{"formula": "YMn2ReO6", "sg": "P21, #4", "xc": "DFT-r2SCAN", "volume [Å³ per atom]": 11.4}